We ran DFT (r2SCAN) on interstitial F at the (011) twin boundary in MnP-type NiSi (one solute atom per 0.66 nm²) (remark: not checked against measurements) and found that its segregation energy from an interstitial site in bulk NiSi (negative if bound) (most stable site) is -0.55 eV.